We ran r2SCAN with semicore states on the 18 In atoms in indium zinc oxide (amorphous, 1 In per 3 Zn) (quenched structure 6, no defects) (remark: such values missed their lab check, which had only other elements; a learned potential made the glass) and found that its average magnitude of the ¹¹⁵In quadrupole coupling constant C_Q over all In atoms is 202 MHz, its magnitude of the ¹¹⁵In quadrupole coupling constant C_Q averaged over the 9 atoms with 5 O nearest neighbors is 175 MHz and its magnitude of the ¹¹⁵In quadrupole coupling constant C_Q averaged over the 8 atoms with 6 O nearest neighbors is 217 MHz. When the 24 In atoms in indium gallium oxide (amorphous, 1 In per 2 Ga) (quenched structure 3, no defects) is calculated with LAK on r2SCAN geometries (remark: such values missed their lab check, which had only other elements; a learned potential made the glass), the average magnitude of the ¹¹⁵In quadrupole coupling constant C_Q over all In atoms is 223 MHz, the magnitude of the ¹¹⁵In quadrupole coupling constant C_Q averaged over the 9 atoms with 5 O nearest neighbors is 222 MHz and the magnitude of the ¹¹⁵In quadrupole coupling constant C_Q averaged over the 14 atoms with 6 O nearest neighbors is 231 MHz.